Crystal, Symmetry, System, Theory, Remark, Substitution energy [eV]
W₃Si₅C₈, Cm, "Al-on-Si substitution (site 5 of 5), 1/10 substitution", MACE-MPA-0 (machine-learned potential), doubtful: it relaxed to a cell whose proportions differ from the given one's by over 8%, 0.08
SnAlV₆, Pm-3, "In-on-Al substitution, 1/4 substitution", PBEsol, -, 0.87
hexagonal GaP, -, "Pd-on-Ga substitution, 1/18 substitution", r2SCAN+D3(BJ), -, 2.19
BiCsN, C2/m, "C-on-N substitution, 1/8 substitution", LDA, doubtful: it includes the strain energy of another functional's geometry, 0.59
ZnMgSe₂, P3m1, "Sb-on-Se substitution (next to 1 Mg and 3 Zn), 1/18 substitution", r2SCAN, -, 2.90
L12 Pd₃Fe, -, "Ca-on-Pd substitution, 1/24 substitution", PBEsol, -, 0.07
Sc2TiNbGe2, P-4m2, "Ta substituting for Sc, 1 in 8", PBEsol, -, 1.00
Y₂TeSe, R3m, "Br-on-Se substitution, 1/7 substitution", r2SCAN+D3(BJ)+SOC, doubtful: it includes the strain energy of another functional's geometry, 2.01